- MgAg2TeSe4 (Imma): TM (remark: doubtful: it includes the strain energy of another functional's geometry) E_form -0.31 eV/atom
- Ba2AlNbO6 (Fm-3m): LAK (remark: doubtful) hole effective mass mh* harmonically averaged over directions 1.273 m_e